Calculated properties

With hybrid DFT (HSE06), we obtain for a Cd dopant on an In site in cubic diindium trioxide (charge +1, spin 1, on the In site with 6 O at a mean 2.19 Å, about C2 symmetry, nucleus: In with 6 O at 2.15 to 2.27 Å, 2.27 Å from the atom with the most spin, mean of 2 alike) (remark: a lower, rearranged state exists; the isotropic part lacks core polarization) a Fermi contact hyperfine parameter a of ¹¹⁵In of -40.4 MHz and a ¹¹⁵In dipolar hyperfine coupling T (A∥ = A_iso + 2T) of -0.72 MHz.
Calculations on an Au dopant on an In site in zinc-blende indium monophosphide (space group No. 216) (charge +1, spin 3/2, about Td symmetry, nucleus: In with 4 P at 2.56 Å, 7.22 Å from the atom with the most spin, mean of 12 alike) with DD-PBE0 on HSE06 geometries (remark: the ground state is unsure; the isotropic part lacks core polarization) yield a Fermi contact hyperfine parameter a of ¹¹⁵In of -5.38 MHz and a ¹¹⁵In dipolar hyperfine coupling T (A∥ = A_iso + 2T) of -0.12 MHz.